First-principles data

formula	space group	method	result
Ba$_{3}$In$_{2}$P$_{4}$	C2/c	r2SCAN+rVV10	B$_{0}$ 46 GPa
CrMo$_{17}$N$_{36}$	R3m	r²SCAN	total magnetic moment per atom 0.00 μB per atom